First-principles data

Within r2SCAN, tetragonal Pd2AuZn4 (space group I4/mmm, tetragonal) is found to have a hyperbolic bandwidth of 0.00 eV and an average interband ε₂ between 800 and 2500 nm of 45.

Within r2SCAN+rVV10, monoclinic Hg2GaBr (space group P21/m, monoclinic) is found to have a hyperbolic bandwidth of 0.34 eV and an average interband ε₂ between 800 and 2500 nm of 3.0.

Within r2SCAN, orthorhombic Ni8As2P (space group Immm, orthorhombic) is found to have a hyperbolic bandwidth of 0.00 eV and an average interband ε₂ between 800 and 2500 nm of 48.

orthorhombic La3Mg2Zn (space group Cmmm, orthorhombic) was studied in r2SCAN, where its hyperbolic bandwidth equals 0.00 eV and its average interband ε₂ between 800 and 2500 nm equals 33.